Calculated properties

rev-vdW-DF2//r²SCAN+rVV10 run on clean Si(001)-2x1 with its in-plane lattice constant changed by −3.0%, neutral S atom on Si's site, lateral cell area of 2.22 nm² (remark: r2SCAN+rVV10 missed its lab check; its electronic state is in doubt; may include the trapping of the dopant's carrier) finished: segregation energy from the ninth atomic layer to the third atomic layer (under a dimer row) (negative if favourable) = -1.00 eV, segregation energy from the ninth atomic layer to the sixth atomic layer (negative if favourable) = -0.09 eV
RPBE//r²SCAN+rVV10 run on clean Si(001)-2×1, with its top two layers of Ge, neutral Pb atom on Si's site, 2.36 nm² cell (remark: r2SCAN+rVV10 missed its lab check; includes a rearrangement of the surface) finished: segregation energy from the ninth atomic layer to the third atomic layer (under a dimer row) (negative if favourable) = -0.53 eV
rev-vdW-DF2//r²SCAN+rVV10 run on hydrogen-covered silicon (001)-2×1 surface with its in-plane lattice parameter changed by −3.0%, neutral Te atom on Si's site, lateral cell area of 2.22 nm² (remark: r2SCAN+rVV10 missed its lab check; includes a rearrangement of the surface) finished: segregation energy from the ninth atomic layer to the third atomic layer (under a dimer row) (negative if favourable) = -0.40 eV
HSE06-D3(BJ)//r²SCAN+rVV10 run on clean Si(001)-2×1 with its outermost two layers replaced by Ge, neutral Te atom on Si's site, lateral cell area of 2.36 nm² (remark: r2SCAN+rVV10 missed its lab check; includes a rearrangement of the surface; its electronic state is in doubt; may include the trapping of the dopant's carrier) finished: segregation energy from the ninth atomic layer to the third atomic layer (under a dimer row) (negative if favourable) = -1.34 eV